Simulation summary

Within PBEsol on HSE06 geometries, Si on Al's site next to a vacancy of O in theta-Al2O3 [C2/m] (charge 0, spin 1/2, on the Al site with 4 O at a mean 1.77 Å and the O site with 3 Al at a mean 1.79 Å, about C1 symmetry, nucleus: O with 1 Si at 1.75 Å and 3 Al at 1.94 to 2.10 Å, 4.46 Å from the atom with the most spin) is found to have an isotropic hyperfine interaction with the oxygen-17 nucleus of -45.9 MHz, a uniaxial hyperfine constant b of the oxygen-17 nucleus (A∥ = a + 2b) of -5.09 MHz, a ¹⁷O quadrupolar coupling constant CQ of -2.62 MHz and a Voronoi atomic spin population ρ of 0.036 electrons. The nitrogen-titanium pair (N_O–Ti_Hf) in ordered Hf₀.₅Zr₀.₅O₂ [Pc] (polar orthorhombic phase, Hf and Zr in alternate (001) planes, charge 0, spin 1/2, on the O site with 2 Hf and 1 Zr at a mean 2.11 Å, about C1 symmetry, nucleus: O with 1 Hf at 2.10 Å, 2 Zr at 2.10 to 2.23 Å and 1 Ti at 2.32 Å, 2.69 Å from the atom with the most spin) was studied in PBEsol on HSE06 geometries (remark: this charge is never the stable one), where its isotropic hyperfine interaction with the oxygen-17 nucleus equals -15.7 MHz, its uniaxial hyperfine constant b of the oxygen-17 nucleus (A∥ = a + 2b) equals -7.02 MHz, its ¹⁷O quadrupolar coupling constant CQ equals -2.10 MHz and its Voronoi atomic spin population ρ equals 0.045 electrons. Within PBEsol on HSE06 geometries, indium at the hafnium position (In_Hf) in o-hafnium dioxide [Pca2₁] (charge 0, spin 1/2, about C1 symmetry, nucleus: O with 3 Hf at 2.10 to 2.22 Å and 1 O at 2.32 Å, 2.32 Å from the atom with the most spin) (remark: a lower, rearranged state exists; the electron may be partly the host's own) is found to have an isotropic hyperfine interaction with the oxygen-17 nucleus of -29.4 MHz, a uniaxial hyperfine constant b of the oxygen-17 nucleus (A∥ = a + 2b) of -56.2 MHz, a ¹⁷O quadrupolar coupling constant CQ of -4.76 MHz and a Voronoi atomic spin population ρ of 0.362 electrons. Barium at the zirconium position (Ba_Zr) in monoclinic zirconium oxide [P2₁/c] (charge -1, spin 1/2, about C1 symmetry, nucleus: O with 3 Zr at 2.06 to 2.14 Å, 2.7 Å from the atom with the most spin) was studied in r2SCAN on HSE06 geometries (remark: this charge is never the stable one; in a test radical the isotropic part was over 25% off the all-electron value), where its isotropic hyperfine interaction with the oxygen-17 nucleus equals -6.48 MHz and its uniaxial hyperfine constant b of the oxygen-17 nucleus (A∥ = a + 2b) equals -4.43 MHz.